optB88-vdW//r2SCAN+rVV10 predicts that the reaction C3H4F3S* → C3H4F3* + S* at a full inhibitor layer of CF3C2H4SH (bound by CF3C2H4SH → C3H4SF3* + ½ H2; 6.1 per nm²) on bare (110) face of tungsten (1.48 nm² of surface per supercell) (remark: r2SCAN+rVV10 missed its lab check on layers' densities and losses; the products may lie far above their lowest places) has a ΔE_rxn to the adsorbed products of -0.35 eV.
rev-vdW-DF2//r2SCAN+rVV10 gives the reaction Cu(hfac)2 → Cu(hfac)* + hfac* (Cu(hfac)2 = bis(hexafluoroacetylacetonato)copper) on bare Ru(0001) (1.57 nm² cell) (remark: not checked against measurements) a reaction energy before product desorption, relative to the separated reactants of -4.02 eV.
HSE06-D3(BJ)//r2SCAN+rVV10 predicts that the reaction HfCl4 → HfCl3* + Cl* at a full inhibitor layer of butyltrihydroxysilane (bound by Si(nBu)(OH)3 + OH* → SiC4H11O3* + H2O; 4.2 per nm²), less one molecule per cell, on amorphous HfO2 with 6.7 OH per nm² (1.19 nm² cell) (remark: not checked against measurements; one patch of a glass that a learned potential made; other bonds change too; the inhibitors move aside, over an unknown barrier; the reference layer relaxed to a lower form) has a reaction energy before product desorption, relative to the separated reactants of -1.67 eV.
rev-vdW-DF2//r2SCAN+rVV10 gives the reaction [C2H5S2]* + MoCl5 → Cl* + [C2H5S2]MoCl4* at a full inhibitor layer of 1,2-ethanedithiol (bound by ethanedithiol → C2H5S2* + ½ H2; 3.4 per nm²), less one molecule per cell, on bare (100) face of TiN (1.78 nm² of surface per supercell) (remark: not checked against measurements; in the adsorbed product the ligand only bridges to the surface; other bonds change too; the reference layer relaxed to a lower form) a reaction energy before product desorption, relative to the separated reactants of -3.33 eV.
RPBE//r2SCAN+rVV10 predicts that the reaction Ru(acac)3 → Ru(acac)2* + acac* (Ru(acac)3 = tris(acetylacetonato)ruthenium) on bare (111) face of copper (1.48 nm² of surface per supercell) (remark: not checked against measurements) has a reaction energy before product desorption, relative to the separated reactants of 2.58 eV.
rev-vdW-DF2//r2SCAN+rVV10 predicts that the reaction N-H* + Si(NCO)4 → N-Si(NCO)3* + HNCO on a-Si3N4 surface bearing 4.3 NH2 groups and 4.3 NH groups per nm² (1.16 nm² of surface per supercell) (remark: not checked against measurements; its edge-sharing tetrahedra may be unusually reactive; one patch of a glass that a learned potential made; the slab has a lower form) has a reaction energy before product desorption, relative to the separated reactants of -1.23 eV, an overall reaction energy, separated reactants to separated products of -0.73 eV and an energy cost of desorbing the volatile by-product of 0.50 eV.
r2SCAN+rVV10 predicts that the reaction O-H* + Y(MeCp)3 → O-Y(MeCp)2* + MeCpH (Y(MeCp)3 = tris(methylcyclopentadienyl)yttrium) on OH-terminated amorphous SiO2 (4.1 OH nm⁻²) (1.45 nm² of surface per supercell) (remark: not checked against measurements; one patch of a glass that a learned potential made; the slab has a lower form) has a reaction energy before product desorption, relative to the separated reactants of -1.69 eV, an overall reaction energy, separated reactants to separated products of -0.75 eV, a reaction energy including product desorption, relative to the separated reactants, with the surface annealed of -1.30 eV and an energy cost of desorbing the volatile by-product of 0.94 eV.
r2SCAN+rVV10 predicts that the reaction Ru(tmm)(CO)3 → C7H5O3Ru* + H* (by C-H scission; Ru(tmm)(CO)3 = tricarbonyl(trimethylenemethane)ruthenium) at a full inhibitor layer of butylphosphonic acid (bound by BuPO3H2 → PC4H10O3* + ½ H2; 4.8 per nm²), less one molecule per cell, on bare (111) face of platinum (1.67 nm² of surface per supercell) (remark: not checked against measurements; the reference layer relaxed to a lower form) has a reaction energy before product desorption, relative to the separated reactants of -1.60 eV.
r2SCAN+rVV10 gives the reaction MoF6 → MoF4* + F* + F* at a full inhibitor layer of pyridine (bound by pyridine → C5H4N* + ½ H2; 4.6 per nm²), less one molecule per cell, on bare (110) face of molybdenum (1.54 nm² of surface per supercell) (remark: not checked against measurements; the inhibitors move aside, over an unknown barrier) a reaction energy before product desorption, relative to the separated reactants of -3.66 eV.
ωB97M-V//r2SCAN+rVV10 gives the reaction O-H* + Hf(MeCp)2Me(OMe) → O-Hf(MeCp)2Me* + MeOH (Hf(MeCp)2Me(OMe) = methoxo(methyl)bis(methylcyclopentadienyl)hafnium) on 4H-SiC(0001) with each outermost Si atom capped by a single OH (0.98 nm² of surface per supercell) (remark: not checked against measurements; on the hexagonally stacked one of this polytype's two terraces) an overall reaction energy, separated reactants to separated products of 0.46 eV.
r2SCAN+rVV10 gives the reaction Si-H* + MoCl5 → Si-MoCl4* + HCl on Si(100)-2×1 fully covered by H–Si–Si–OH dimers with the same orientation along the row (1.18 nm² of surface per supercell) (remark: not checked against measurements) a reaction energy before product desorption, relative to the separated reactants of -0.51 eV and an overall reaction energy, separated reactants to separated products of -0.51 eV.
rev-vdW-DF2//r2SCAN+rVV10 gives the reaction Ru(dmbd)(CO)2* + H2 → Ru(dmbd)(CO)2(H2) (which leaves the surface) on wurtzite CoO(0001) with 5.7 bridging OH per nm² (a model of cobalt's native oxide), carrying the product of Ru(dmbd)(CO)3 → Ru(dmbd)(CO)2* + CO (1.40 nm² of surface per supercell) (remark: not checked against measurements; other bonds change too; this method nearly closes the oxide's gap) a reaction energy before product desorption, relative to the separated reactants of 0.32 eV.
r2SCAN+rVV10 gives the reaction Ru(EtCp)2 → C14H17Ru* + H* (by C-H scission; Ru(EtCp)2 = bis(ethylcyclopentadienyl)ruthenium) at a full inhibitor layer of ethanol (bound by EtOH + OH* → C2H5O* + H2O; 3.4 per nm²) on amorphous MoO3, OH coverage 4.1 nm⁻² (native MoOx model) (1.46 nm² of surface per supercell) (remark: not checked against measurements; its electronic state is in doubt; may be too low, as electrons probably enter the slab's coarsely sampled conduction band; one patch of a glass that a learned potential made; the reference layer relaxed to a lower form) a reaction energy before product desorption, relative to the separated reactants of -0.90 eV.